Simulation summary

Q: What does GGA-PBEsol give for a neutral vacancy on the O sublattice in stishovite (SiO2) (space group P4_2/mnm) (supercell of 24 atoms, under silicon-rich conditions)?
A: The defect formation energy is 2.32 eV.

Task: estimate the LDA result for a (100)-oriented surface of Co2C (space group Pnnm) (4.3 Å slab).
Answer: work function φ 5.09 eV